| Compound | Space group | Case | Functional | Remark | Result |
|---|---|---|---|---|---|
| amorphous Y2Si2O7 | - | one Ar atom, at one cell's bottleneck, in a ring of 2 Y, 3 Si and 5 O atoms, centred 1.68 Å from the nearest atom of the undisturbed glass, closest contact Ar to O 2.43 Å, at the transition state | r²SCAN+rVV10 | a learned potential made the glass | net Bader charge of the argon atom -0.03 e; Δr_max of the host atoms 0.97 Å; strain energy E_strain of the host glass 1.64 eV |
| TiSi | Pnma | Ar migration by the interstitial mechanism, at the highest saddle for diffusion along [010], Ar next to 3 Ti and 2 Si, host Ti displaced off the lattice sites | r²SCAN | - | Ar Bader charge -0.43 e; V_Bader(Ar) 14.6 Å³ |
| CaMgSi2O6 glass | - | one Ar atom, at rest in the lowest-energy site of one cell, centered 1.71 Å from the nearest atom of the pristine glass, shortest contact Ar–O 2.68 Å | r²SCAN+rVV10 | a learned potential made the glass; bonds of the glass change | net Bader charge of the argon atom -0.02 e; Δr_max of the host atoms 2.11 Å; strain energy E_strain of the host glass 0.48 eV; residual deformation energy of the host after guest removal 0.04 eV |
| OsAl | Pm-3m | Ar migration by the interstitial mechanism, at the highest saddle for diffusion in three dimensions, Ar next to 3 Os and 2 Al, host Os displaced off the lattice sites | r²SCAN | - | Ar Bader charge -0.50 e; V_Bader(Ar) 12.7 Å³ |